Ta3C (space group R-3m); GGA-PBEsol; crystallographic density D_x 15.55 g/cm^3; decomposition energy ΔE_d (compound minus competing phases) 100 meV/atom; total DOS at the Fermi energy 0.46 per eV per atom
Cu₂Ga₂Se₃S (space group C2); r²SCAN; crystallographic density D_x 5.30 g/cm^3; decomposition energy ΔE_d (compound minus competing phases) 4 meV/atom; crystal binding energy relative to isolated atoms 3.61 eV per atom